DFT results

formula	space group	case	method	remark	tin-119 hyperfine tensor eigenvalue with the smallest absolute value [MHz]	¹¹⁹Sn hyperfine A-tensor eigenvalue with the second-largest absolute value [MHz]	principal ¹¹⁹Sn hyperfine coupling constant of largest magnitude [MHz]
rutile tin dioxide	P4_2/mnm	In on the Sn site next to H in an interstitial position, charge +1, spin 1/2, about C1 symmetry, nucleus: Sn with 6 O at 2.01 to 2.18 Å, 2.18 Å from the atom with the most spin	HSE06	the isotropic part lacks core polarization	98.2	105	118